Calculated properties

Compound & Functional & Pd 4d electron count per atom (filled states) & Occupied Pd 4d band center relative to the Fermi level [eV] \\
\hline
ZrAl3-type MgPd3 & r2SCAN & 9.5 & -2.51 \\